DFT results

We ran r²SCAN+rVV10 on rev-vdW-DF2 geometries on an ordered monolayer of the phosphonic acid C12H27O3P (R-PO(OH)2 → RPO3H* + ½ H2, R = dodecyl) on bare Ru(10-10) substrate (coverage 4.36 molecules nm⁻², 1 per surface cell) (remark: not checked against measurements) and found that its energy change per molecule on reaction of the gas with the uncoated surface (negative if energy is released) is -3.53 eV and its substrate work function before coating is 4.83 eV.
We ran BEEF-vdW on rev-vdW-DF2 geometries on an ordered monolayer of the thiol C12H23F3S (R-SH → RS* + ½ H2, R = 12,12,12-trifluorododecyl) on bare Ir(111) substrate (coverage 3.14 molecules nm⁻², 1 per surface cell) (remark: not checked against measurements; a thicker slab probably binds a little more strongly) and found that its energy change per molecule on reaction of the gas with the uncoated surface (negative if energy is released) is -2.19 eV.
When an ordered monolayer of the carboxylic acid C13H26O2 (R-COOH → RCOO* + ½ H2, R = dodecyl) on bare Nb(110) substrate (coverage 4.34 molecules nm⁻², 1 per surface cell) is calculated with BEEF-vdW on rev-vdW-DF2 geometries (remark: not checked against measurements; a carboxylate has bent over, and binds through its carbon too), the energy change per molecule on reaction of the gas with the uncoated surface (negative if energy is released) is -3.42 eV.
When an ordered monolayer of the carboxylic acid C3H6O2 (R-COOH → RCOO* + ½ H2, R = ethyl) on bare RuAl(110) (5.32 molecules per nm², 2 per cell) is calculated with rev-vdW-DF2 (remark: not checked against measurements; r2SCAN+rVV10's magnetism here may be an artefact), the energy change per molecule on reaction of the gas with the uncoated surface (negative if energy is released) is -1.48 eV, the area-normalized reaction energy with respect to the uncoated substrate and the vapor (negative values favorable) is -7.9 eV/nm² and the substrate work function before coating is 4.94 eV.
We ran optB88-vdW on rev-vdW-DF2 geometries on an ordered monolayer of the aminosilane C15H35NOSi (O-H* + R-SiMe2(NMe2) → O-SiMe2R* + HNMe2, R = 11-hydroxyundecyl) on 4H-SiC(0001), with one OH on each top Si atom (2.04 molecules per nm², 1 per cell) (remark: not checked against measurements; on the hexagonally stacked one of this polytype's two terraces; the reference surface relaxed to a lower form) and found that its energy change per molecule on reaction of the gas with the uncoated surface (negative if energy is released) is -1.46 eV.
When an ordered monolayer of the thiol C11H22S (R-SH → RS* + ½ H2, R = undec-10-enyl) on bare Cu(100) substrate (coverage 3.94 molecules nm⁻², 1 per surface cell) is calculated with r²SCAN+rVV10 on rev-vdW-DF2 geometries (remark: not checked against measurements; without the metal adatoms that real thiolates bind), the energy change per molecule on reaction of the gas with the uncoated surface (negative if energy is released) is -2.56 eV.
We ran r²SCAN+rVV10 on rev-vdW-DF2 geometries on an ordered monolayer of the phosphonic acid C11H23O3P (R-PO(OH)2 → RPO3H* + ½ H2, R = undec-10-enyl) on uncoated NiAl(110) substrate (coverage 3.46 molecules nm⁻², 2 per surface cell) (remark: not checked against measurements) and found that its energy change per molecule on reaction of the gas with the uncoated surface (negative if energy is released) is -3.06 eV and its substrate work function before coating is 4.87 eV.
When an ordered monolayer of the phosphonic acid C10H6F17O3P (R-PO(OH)2 → RPO3H* + H*, R = 1H,1H,2H,2H-perfluorodecyl, H* on a surface anion) on bare MgO(100) (3.25 molecules per nm², 2 per cell) is calculated with r²SCAN+rVV10 on rev-vdW-DF2 geometries (remark: not checked against measurements), the energy change per molecule on reaction of the gas with the uncoated surface (negative if energy is released) is -3.24 eV.
When an ordered monolayer of the carboxylic acid C13H26O2 (R-COOH → RCOO* + ½ H2, R = dodecyl) on pristine Ta-terminated θ-TaN (0001) surface (coverage 3.84 molecules nm⁻², 2 per surface cell) is calculated with rev-vdW-DF2 (remark: not checked against measurements; the uncoated surface has a lower, rebuilt form; a carboxylate has bent over, and binds through its carbon too), the energy change per molecule on reaction of the gas with the uncoated surface (negative if energy is released) is -4.17 eV and the area-normalized reaction energy with respect to the uncoated substrate and the vapor (negative values favorable) is -16.0 eV/nm².
We ran rev-vdW-DF2 on an ordered monolayer of the silanetriol C8H20O3Si (O-H* + R-Si(OH)3 → O-Si(OH)2R* + H2O, R = octyl) on monoclinic HfO₂(-111), hydroxylated with 2.3 singly coordinated (terminal) OH and 2.3 bridging OH per nm² (coverage 2.29 molecules nm⁻², 1 per surface cell) (remark: not checked against measurements; the silanes aren't cross-linked; protons moved, so the layer isn't quite the equation's product; includes a rearrangement of the surface) and found that its energy change per molecule on reaction of the gas with the uncoated surface (negative if energy is released) is -2.12 eV and its area-normalized reaction energy with respect to the uncoated substrate and the vapor (negative values favorable) is -4.9 eV/nm².
We ran rev-vdW-DF2 on an ordered monolayer of the thiol C7H8S (R-SH → RS* + H*, R = benzyl, H* on a surface anion) on pristine (-111) facet of monoclinic-phase ZrO₂ (coverage 4.51 molecules nm⁻², 2 per surface cell) (remark: not checked against measurements; protons moved, so the layer isn't quite the equation's product) and found that its energy change per molecule on reaction of the gas with the uncoated surface (negative if energy is released) is -1.47 eV and its area-normalized reaction energy with respect to the uncoated substrate and the vapor (negative values favorable) is -6.6 eV/nm².
When an ordered monolayer of the amine C4H11N (R-NH2 → RNH2*, R = butyl) on bare Ag(111) (4.63 molecules per nm², 1 per cell) is calculated with rev-vdW-DF2 (remark: not checked against measurements), the energy change per molecule on reaction of the gas with the uncoated surface (negative if energy is released) is -0.70 eV, the area-normalized reaction energy with respect to the uncoated substrate and the vapor (negative values favorable) is -3.2 eV/nm² and the substrate work function before coating is 4.77 eV.
When an ordered monolayer of the carboxylic acid C12H24O3 (R-COOH → RCOO* + ½ H2, R = 11-hydroxyundecyl) on bare Rh(111) substrate (coverage 5.36 molecules nm⁻², 1 per surface cell) is calculated with optB88-vdW on rev-vdW-DF2 geometries (remark: not checked against measurements), the energy change per molecule on reaction of the gas with the uncoated surface (negative if energy is released) is -2.20 eV.
We ran BEEF-vdW on rev-vdW-DF2 geometries on an ordered monolayer of the amine C4H11N (R-NH2 → RNH2*, R = butyl) on bare Re(0001) substrate (coverage 4.36 molecules nm⁻², 2 per surface cell) (remark: not checked against measurements) and found that its energy change per molecule on reaction of the gas with the uncoated surface (negative if energy is released) is -0.87 eV and its substrate work function before coating is 5.23 eV.
When an ordered monolayer of the alkene C9H10 (Ge-H* + R-CH=CH2 → Ge-CH2CH2R*, R = benzyl) on (100)-oriented germanium (2x1 reconstruction, each dimer atom passivated by one hydrogen atom) (coverage 3.13 molecules nm⁻², 2 per surface cell) is calculated with optB88-vdW on rev-vdW-DF2 geometries (remark: not checked against measurements), the energy change per molecule on reaction of the gas with the uncoated surface (negative if energy is released) is -1.90 eV.
We ran BEEF-vdW on rev-vdW-DF2 geometries on an ordered monolayer of the phosphonic acid C11H25O3P (R-PO(OH)2 → RPO3H* + ½ H2, R = undecyl) on bare Pt(111) (3.75 molecules per nm², 1 per cell) (remark: not checked against measurements) and found that its energy change per molecule on reaction of the gas with the uncoated surface (negative if energy is released) is -1.00 eV and its substrate work function before coating is 5.92 eV.